formula & space group & system & theory & result \\
\hline
Sr2H4SeS3 & Cm & -2% uniaxial strain along [001] & HSE06+D3(BJ) & V/N 21.3 Å³/atom \\
CaRuAs (calcium ruthenium arsenide) & P$\bar{6}$m2 & - & PBEsol+DMFT & theoretical band gap 0.00 eV \\